DFT results

Formula; Case; Theory; Remark; Result
α-cristobalite SiO2(101) with 4.9 single silanols per nm²; reaction O-H* + SiH2I2 → O-SiHI2* + H2 (first ligand exchange), 1.63 nm² cell; HSE06-D3(BJ)//r2SCAN+rVV10; not checked against measurements; "reactant adsorption energy (negative if bound) -0.72 eV; reaction energy from separated reactants to separated products -1.31 eV; relative energy of the adsorbed product state before desorption (separated reactants = 0) -1.39 eV; desorption energy E_des of the gaseous product 0.08 eV"
Cl-passivated Si(001)-(2×1); reaction SiCl2(g) + Cl* → SiCl3* (insertion in a surface bond) at a surface Si atom, 2.36 nm² cell; RPBE//r2SCAN+rVV10; not checked against measurements; "adsorption energy before reaction (negative if bound) 0.15 eV; reaction energy from separated reactants to product -0.27 eV"
otherwise H-covered Si(001)-2×1 with rebonded SB steps; "reaction Si2H6(g) → Si2H5* + H* (dissociative adsorption; Si2H5 goes to the Ge atom and H to the Si atom) at two neighbouring rebonded atoms at a step's foot (bare Si and bare Ge), 4.73 nm² cell"; RPBE//r2SCAN+rVV10; not checked against measurements; "adsorption energy before reaction (negative if bound) 0.01 eV; reaction energy from separated reactants to product -1.71 eV"